{"formula": "rutile VO2", "xc": "GGA-PBE", "ρ [g cm⁻³]": 4.612, "average distance from each atom to its closest neighbor [Å]": 1.923, "lattice parameter a [Å]": 4.586, "lattice constant c [Å]": 2.840, "average of the 6 shortest interatomic distances from the V site [Å]": 1.931, "experiment": "density 4.65 g/cm³ (C4 (rutile type)), a = 4.556, c = 2.86 Å (rutile, high-temperature form)"}